DFT results

NiCu (C2/m), (001) surface, 4.2 Å film by r2SCAN (remark: doubtful) → spin polarization near E_F -65.54 %
TiBr2Cl (Ama2, orthorhombic) by r2SCAN+D3(BJ) (remark: doubtful) → spin polarization near E_F 25.20 %
Co3NiAl4 (P4/mmm, tetragonal), neutral Al vacancy (V_Al) (next to 8 Co), 32 atoms/cell by r2SCAN → spin polarization near E_F 18.34 %
TiGaF6 (R-3, rhombohedral) by r2SCAN+rVV10 → spin polarization near E_F 100 %, highest spin magnetic moment among all atomic sites 0.788 μ_B
MnCu2Zn6(010) slab (C2/m, monoclinic), d_slab = 3.8 Å by vdW-DF-cx (remark: not the ground state; doubtful) → spin polarization near E_F -25.02 %
CoIn5(100) slab (I4/mcm, tetragonal), d_slab = 3.5 Å by PBEsol → spin polarization near E_F 5.57 %, highest spin magnetic moment among all atomic sites 0.443 μ_B
Co2PtNi3(010) slab (Amm2, orthorhombic), d_slab = 6.4 Å by PBEsol → spin polarization near E_F -76.35 %, highest spin magnetic moment among all atomic sites 2.018 μ_B
W3VS7Se (P3m1), Sb substituting for Se, 1 in 4 by HSE06+D3(BJ) (remark: doubtful: the run may have ended in a false, metastable or unconverged electronic or spin state) → spin polarization near E_F 37.03 %, total spin moment per cell 3.062 μ_B
Y2CoAl (P4/mmm), (110) surface, 4.8 Å film by WC (remark: doubtful) → spin polarization near E_F -26.84 %
Sc6IrCo5(010) slab (Cmmm, orthorhombic), d_slab = 13.1 Å by BEEF-vdW (remark: doubtful) → spin polarization near E_F -19.52 %
HfTa2Mn3(110) slab (P4/mmm, tetragonal), d_slab = 8.6 Å by r2SCAN → spin polarization near E_F -49.53 %, highest spin magnetic moment among all atomic sites 3.051 μ_B
CePdIn4(110) slab (Cmcm, orthorhombic), d_slab = 4.4 Å by PBEsol+D3(BJ) (remark: doubtful: differences from other cells or methods may come from unequal k-meshes, smearings or other settings) → spin polarization near E_F 63.50 %
Zr4MnRh3(110) slab (P4/mmm, tetragonal), d_slab = 6.8 Å by PBEsol → spin polarization near E_F -26.18 %, highest spin magnetic moment among all atomic sites 2.538 μ_B
ordered W0.5Mo0.5Pt2, film, in (110) orientation,, thickness of about 8 Å, with substitution of the outermost Mo by Fe by r2SCAN → spin polarization near E_F -7.09 %, highest spin magnetic moment among all atomic sites 3.481 μ_B
Ti3Pt2PdZn2Al (Amm2, orthorhombic), Mn-on-Ti substitution (Mn_Ti) (site 1 of 2), with 16.7% manganese by HSE06 → spin polarization near E_F 16.76 %, total spin moment per cell 1.501 μ_B, highest spin magnetic moment among all atomic sites 4.370 μ_B
CrB2 (P63/mmc), neutral B vacancy (site 3 of 3), 48-atom cell by r2SCAN (remark: doubtful) → spin polarization near E_F -3.48 %, highest spin magnetic moment among all atomic sites 1.713 μ_B
Ru5Si3 (Pbam, orthorhombic), Fe-on-Ru substitution (Fe_Ru) (next to 7 Ru and 6 Si), 1 in every 20 substituted by BLYP → spin polarization near E_F -6.50 %, total spin moment per cell 2.945 μ_B, highest spin magnetic moment among all atomic sites 2.332 μ_B
Cu6MnO8 (I4/mmm, tetragonal), Al-on-Cu substitution (Al_Cu), 1 in every 12 substituted by r2SCAN+rVV10 (remark: doubtful: the cells may be in different spin or electronic states, so their differences needn't come from the stated change) → spin polarization near E_F 21.72 %, total spin moment per cell 13.9 μ_B
SrMoF6 (R-3, rhombohedral) by r2SCAN (remark: doubtful: the cell's symmetry or starting geometry may have kept it from a lower structure) → spin polarization near E_F 100 %
FeTaTe3 (P21/m, monoclinic), atomically thin sheet, number of layers: 1 by HSE06+D3(BJ) (remark: doubtful) → spin polarization near E_F -43.80 %
FeAl(001) slab (Imma, orthorhombic), d_slab = 16.3 Å by r2SCAN → spin polarization near E_F -37.77 %, highest spin magnetic moment among all atomic sites 2.772 μ_B
Zr5VRu4 (P4/mmm), (101) surface, 12.7 Å film by PBEsol (remark: doubtful) → spin polarization near E_F -1.80 %
TaW3Se7Te (P3m1, trigonal), Mo-on-W substitution (Mo_W) (site 1 of 3), with 8.33% molybdenum by r2SCAN+D3(BJ) → spin polarization near E_F -3.50 %
Mn2ZnGa(110) slab (Fm-3m, cubic), d_slab = 4.1 Å by PBEsol (remark: doubtful) → spin polarization near E_F -58.78 %